compound  space group  case  functional  result
MgHf(BO3)2  R-3  temperature: 300  r2SCAN  largest principal value of the r2SCAN BTE lattice thermal conductivity tensor at 300 K 9.98 W/(m K); isotropic average of the lattice thermal conductivity tensor at 300 K without isotopic disorder (phonon Boltzmann equation, r2SCAN meta-GGA) 9.43 W/(m K); four-phonon contribution to the total scattering rate of heat-carrying phonons at 300 K (BTE, r2SCAN) 3.8 %; r2SCAN BTE mean free path Λ50 at 50% thermal conductivity accumulation at 300 K 40.5 nm; κL along a at 300 K (BTE, r2SCAN) 9.98 W/(m K); phonon thermal conductivity along b at 300 K from r²SCAN Boltzmann transport calculations 9.98 W/(m K)
Lu5YN6  C2/m  temperature: 300, grain: 50  r2SCAN  largest principal value of the r2SCAN BTE lattice thermal conductivity tensor at 300 K 15.43 W/(m K); isotropic average of the lattice thermal conductivity tensor at 300 K without isotopic disorder (phonon Boltzmann equation, r2SCAN meta-GGA) 14.67 W/(m K); four-phonon contribution to the total scattering rate of heat-carrying phonons at 300 K (BTE, r2SCAN) 9.0 %; r2SCAN BTE mean free path Λ50 at 50% thermal conductivity accumulation at 300 K 80.5 nm; κL along a at 300 K (BTE, r2SCAN) 15.41 W/(m K); phonon thermal conductivity along b at 300 K from r²SCAN Boltzmann transport calculations 13.56 W/(m K)
aluminium antimonate (AlSbO4)  I4_1md  temperature: 300  r2SCAN  largest principal value of the r2SCAN BTE lattice thermal conductivity tensor at 300 K 31.24 W/(m K); isotropic average of the lattice thermal conductivity tensor at 300 K without isotopic disorder (phonon Boltzmann equation, r2SCAN meta-GGA) 28.78 W/(m K); four-phonon contribution to the total scattering rate of heat-carrying phonons at 300 K (BTE, r2SCAN) 1.8 %; r2SCAN BTE mean free path Λ50 at 50% thermal conductivity accumulation at 300 K 81.5 nm; κL along a at 300 K (BTE, r2SCAN) 27.24 W/(m K); phonon thermal conductivity along b at 300 K from r²SCAN Boltzmann transport calculations 27.24 W/(m K)
InGa2P3  Imm2  temperature: 300  r2SCAN+rVV10  largest principal value of the r2SCAN BTE lattice thermal conductivity tensor at 300 K 55.17 W/(m K); isotropic average of the lattice thermal conductivity tensor at 300 K without isotopic disorder (phonon Boltzmann equation, r2SCAN meta-GGA) 51.32 W/(m K); four-phonon contribution to the total scattering rate of heat-carrying phonons at 300 K (BTE, r2SCAN) 18.2 %; r2SCAN BTE mean free path Λ50 at 50% thermal conductivity accumulation at 300 K 487.3 nm; κL along a at 300 K (BTE, r2SCAN) 55.17 W/(m K); phonon thermal conductivity along b at 300 K from r²SCAN Boltzmann transport calculations 45.75 W/(m K)
Al4B6O15  R3  temperature: 300  r2SCAN  largest principal value of the r2SCAN BTE lattice thermal conductivity tensor at 300 K 22.58 W/(m K); isotropic average of the lattice thermal conductivity tensor at 300 K without isotopic disorder (phonon Boltzmann equation, r2SCAN meta-GGA) 14.70 W/(m K); four-phonon contribution to the total scattering rate of heat-carrying phonons at 300 K (BTE, r2SCAN) 6.3 %; r2SCAN BTE mean free path Λ50 at 50% thermal conductivity accumulation at 300 K 90.4 nm; κL along a at 300 K (BTE, r2SCAN) 10.67 W/(m K); phonon thermal conductivity along b at 300 K from r²SCAN Boltzmann transport calculations 10.67 W/(m K)
Ba3Sc2F12  P4/mbm  -  r2SCAN  largest principal value of the r2SCAN BTE lattice thermal conductivity tensor at 300 K 2.05 W/(m K)
PrBiHf2O7  P2_1  -  r2SCAN  largest principal value of the r2SCAN BTE lattice thermal conductivity tensor at 300 K 1.75 W/(m K)
BeZnSb4  P4_1  temperature: 300  r2SCAN  largest principal value of the r2SCAN BTE lattice thermal conductivity tensor at 300 K 9.86 W/(m K); isotropic average of the lattice thermal conductivity tensor at 300 K without isotopic disorder (phonon Boltzmann equation, r2SCAN meta-GGA) 9.46 W/(m K); four-phonon contribution to the total scattering rate of heat-carrying phonons at 300 K (BTE, r2SCAN) 7.8 %; r2SCAN BTE mean free path Λ50 at 50% thermal conductivity accumulation at 300 K 256.2 nm; κL along a at 300 K (BTE, r2SCAN) 9.86 W/(m K); phonon thermal conductivity along b at 300 K from r²SCAN Boltzmann transport calculations 9.86 W/(m K)